At the B2GP-PLYP-D3(BJ)//ωB97X-D3(BJ) level, the gas-phase ion-pair formation e⁻ + W(CO)5(N2) → W(CO)4(N2)⁻ + CO⁺ + e⁻ (remark: not checked against measurements) shows a 0 K thermochemical limit for the reaction of 14.04 eV.

According to r2SCAN with semicore states, an In atom (bonded to 5 O at 2.04 to 2.20 Å) in amorphous ternary oxide containing indium and gallium in a mole ratio of 3 to 1 (defect-free quenched configuration #4) (remark: such values missed their lab check, which had only other elements; a learned potential made the glass) has a ¹¹⁵In quadrupolar coupling constant C_Q of -153 MHz.

According to r2SCAN with semicore states, an O atom (bonded to 4 In at 2.00 to 2.62 Å) in amorphous In-Ga-Zn oxide (In:Ga:Zn = 2:2:1) (defect-free, quenched sample 4) (remark: such values missed their lab check; a learned potential made the glass) has a NQCC C_Q for ¹⁷O of 4.33 MHz.

According to r²SCAN, an O atom (bonded to 1 In and 2 Ga; 3.62 Å from the defect) at an O vacancy holding one H (charge -1; as H on metal; the missing O was bonded to 1 Ga and 3 Zn; nearest metals Zn at 1.7 Å, Zn at 1.8 Å, Zn at 2.3 Å, Ga at 2.8 Å and In at 3.5 Å) in amorphous In-Ga-Zn-O (In:Ga:Zn = 1:2:1) (remark: such values missed their lab check; a learned potential made the glass; metals trap two of the electrons, and in HSE06 such forms are almost never as stable as charge +1) has a NQCC C_Q for ¹⁷O of 5.39 MHz and a quadrupole asymmetry parameter η of 0.34.

According to r2SCAN+rVV10//rev-vdW-DF2, Al(CH3CH(CH2)CH3)3 adsorbed on Al-terminated γ-TiAl(110) (remark: the same calculation in rev-vdW-DF2 missed its lab check on binding energies; some starts fell apart, so it may be short-lived; the slab's lower magnetic state isn't used) has a harmonic free energy of adsorption at 10 Pa and 200 °C of 0.27 eV, a harmonic free energy of adsorption at 10 Pa and 300 °C of 0.58 eV and a harmonic free energy of adsorption at 10 Pa and 400 °C of 0.89 eV.

According to LAK, IrLi (space group P-6m2) (remark: not checked against measurements) has a total Fermi surface area, summed over both spins of 37.5 Å⁻², a mean Fermi velocity v_F of 8.27 ×10⁵ m/s and a Fermi-level DOS per atom of 0.565 states/(eV atom).

According to rev-vdW-DF2, the adsorption system BH2OC(CH3)(CHC(CH3)(O)) on ruthenium (10-15) has a ΔZPVE on adsorption of -0.15 eV, a q_ads (Bader) of -0.87 e, a work-function difference between the surface with and without the adsorbate, one adsorbate per 1.35 nm² of -0.22 eV and a maximum harmonic vibrational wavenumber of the adsorbate of 3039 cm^-1.

According to PBE0-D3(BJ)/SMD//B3LYP-D4, the aqueous reaction HF + Sn(OH)3(OSn(OH)3) → SnF(OH)3 + Sn(OH)4 (undissociated molecules at 1 mol/L in pure water, no explicit solvent) (remark: checked against only a few measurements; the continuum hydrates HF too weakly) has a change in Gibbs energy on reaction at 25 °C of -34.4 kJ/mol.

At the r²SCAN level, an O atom (bonded to 3 In and 1 Ga; 3.58 Å from the defect) at interstitial H (charge -1; as H on metal; nearest metals Ga at 1.7 Å, In at 2.0 Å, Ga at 2.7 Å, In at 3.3 Å and In at 3.3 Å) in amorphous ternary oxide containing indium and gallium in a mole ratio of 1 to 1 (remark: such values missed their lab check; a learned potential made the glass; usually not the lowest form at this charge; the sign means little, as η is near 1) shows a NQCC C_Q for ¹⁷O of 2.15 MHz and a quadrupole asymmetry parameter η of 0.96.

At the RPBE//r2SCAN+rVV10 level, the etch step F2(g) → F (on a further Si and a further Si) + F (on a further Si), with the surface's Si-Si parted (the first reaction of F2 near the Si-Ge back bond of (*Ge)SiF3; once the site has reacted with 2 F2; Ge in place of two of the site's Si neighbours) on Si(100) 2×1 with both atoms of every dimer bearing one F (simulation cell with a 1.18 nm² cross-section parallel to the surface) (remark: r2SCAN+rVV10 missed its lab check on barriers; another bond may react more easily; the saddle may be that of another motion) shows an activation energy from the adsorbed state of 0.20 eV, a transition state energy with respect to the separated reactants of 0.34 eV, an energy barrier for the back reaction of 5.08 eV and an overall barrier height, max(E_j − E_i) for state j after state i of 0.34 eV.

According to ωB97X-D3(BJ), gaseous SiMe2F2⁺ (doublet, cation of: difluorodimethylsilane) has a shortest central atom–ligand distance d(Si–C) of 1.832 Å, a longest Si(center)–C(ligand) distance of 2.143 Å, a center–ligand internuclear distance R(Si–F) of 1.557 Å, an angle C-Si-C of 103 °, a narrowest C–Si–F angle of 100 ° and a maximum bond angle θ(C-Si-F) of 118 °.

At the r2SCAN+rVV10 level, the reaction 2 P (top layer) → P2(g) + a dimer vacancy (desorption of a group V dimer) at the two atoms of one dimer (bare P and bare P) on clean Si(001)-2×1, strained by +3.0% in its plane, with its top layer of P (cell cross-section 2.51 nm² parallel to the surface) (remark: for the first to leave a perfect terrace) shows a ZPE contribution to the reaction energy, taken to the separated products of -0.07 eV.

According to rev-vdW-DF2//r2SCAN+rVV10, the reaction O-Hf(NEtMe)3* + H2 → O-HfH(NEtMe)2* + HNEtMe (co-reactant's ligand exchange; following O-H* + Hf(NEtMe)4 → O-Hf(NEtMe)3* + HNEtMe; the grafted Hf is bonded to one O and one OH of the surface) on α-cristobalite SiO2(101) with 4.9 single silanols per nm² (1.63 nm² cell) (remark: not checked against measurements) has a binding energy before reaction (negative if bound) of -0.10 eV, an E_rxn (separated products vs. separated reactants) of 1.05 eV, a reaction energy at the most stable site found, from separated reactants to separated products of 0.92 eV, a reaction energy from separated reactants to adsorbed products, before desorption of 0.38 eV and a desorption energy of the gas-phase product of 0.68 eV.

At the LAK level, beta-calcium metal (crystal structure from r2SCAN) (remark: the lattice has imaginary phonons at 295 K in one or more functionals) shows a ρ₀λ product (constant mean free path approximation) of 10.7 ×10⁻¹⁶ Ω m².

At the RPBE//r2SCAN+rVV10 level, the reaction HfBr2* + F* + SiBr4(g) → HfBr3* + SiFBr3(g) at a top Hf atom (originally bonded to 5 F and 1 O) on amorphous HfO2 film surface carrying 6.7 fluorine atoms per nm² (simulation cell with a 1.19 nm² cross-section parallel to the surface) (remark: not checked against measurements; a state may be metastable; one patch of a glass that a learned potential made; the surface is metastable, as it has a lower form) shows a ΔE of ligand uptake of -0.05 eV.

According to DD-r2SCAN, an O_P center in zinc-blende gallium monophosphide (space group F-43m) (spin magnetic moments of 1 and 0 μB in charge states 0 and -1, respectively) has a transition level ε(0/−) measured from the VBM of 1.52 eV and a transition level ε(0/−) measured down from the CBM of 0.84 eV.